wurtzite AlN (space group P63mc), Hf on Al's site next to Zn on Al's site, charge -1, spin 1/2, about Cs symmetry, nucleus: N with 4 Al at 1.87 to 1.90 Å, 3.66 Å from the atom with the most spin, mean of 2 alike; DD-PBE0 on HSE06 geometries (remark: the sign means little, as η is near 1); C$_{Q}$(¹⁴N): -0.12 MHz